Computed values

At the r²SCAN+rVV10 level, GaAlSbAs in R3m, #160 shows a phonon band centre of 190 cm⁻¹, a Debye temperature from the mean lattice vibrational frequency of 365 K, a maximum phonon gap of 90 cm⁻¹, a zero-point energy of 35.3 meV per atom and a c<sub>v</sub> at 298 K of 0.312 J/g·K.
At the r²SCAN level, LaMoN<sub>3</sub> in R3c, #161 (remark: signs depend on the cell's orientation) shows a second-order nonlinear coefficient d<sub>33</sub> of 98.2 pm/V, a second-order nonlinear coefficient d<sub>31</sub> of 48.3 pm/V and a second-order nonlinear coefficient d<sub>22</sub> of -1.06 pm/V.